Simulation summary

With RPBE//r2SCAN+rVV10, we obtain for the reaction HexSH → C6H13S* + H* (HexSH = hexanethiol) on bare Ru(0001) surface (1.01 nm² of surface per supercell) (remark: not checked against measurements) an energy of the adsorbed products relative to the separated reactants of -1.66 eV.
Calculations on the Mo(110) surface reaction step MoOF4(s) + SiH3(s) → MoOF3(s) + SiH3F(s), with (s) denoting an adsorbed surface species with rev-vdW-DF2 (remark: this method puts whole depositions too far uphill) yield a reaction energy relative to isolated adsorbed species, without coadsorbate interactions of -0.78 eV.
Calculations on the reaction Si-H* + MoCl5 → Si-Cl* + MoHCl4 on low-cristobalite SiO2(101) carrying 4.9 Si-H moieties per nm² (1.63 nm² of surface per supercell) with rev-vdW-DF2//r2SCAN+rVV10 (remark: not checked against measurements) yield an energy of the adsorbed products relative to the separated reactants of -0.49 eV, a ΔE_r for non-interacting reactants going to non-interacting products of -0.18 eV and a byproduct desorption energy, E_des of 0.31 eV.